DFT results

| crystal | space group | functional | result |
|---|---|---|---|
| Cd$_4$S$_2$SeTe | P4mm | DFT (r2SCAN) | density of states within about 0.2 eV of the Fermi level 0.091 states/eV per atom |
| ZrMoN2 | P-3m1 | DFT (PBEsol) | density of states within about 0.2 eV of the Fermi level 0.326 states/eV per atom; mean Fermi velocity 3.616 10⁵ m/s |